With DFT-r2SCAN, we obtain for Nb10SnPb (space group C2/m) an atomic volume of 18.7 Å3/atom. Calculations on Fe2Rh (space group Fd-3m) with DFT-HSE06 (remark: doubtful) yield an E_f of -0.09 eV/atom. In experiments on AgGaTe2 (I-42d), the band gap is 1.32 eV (chalcopyrite, 298 K, direct). Calculations on AgGaTe2 (space group I-42d) with optB88-vdW (remark: doubtful: the gap is so narrow that the bands may be crossed or inverted) yield a theoretical direct band gap of 0.063 eV. With PBEsol+SOC, we obtain for Sc2AuGa3 (space group P3m1) an electronic density of states near the Fermi level (within about 0.2 eV) of 0.272 states/eV per atom.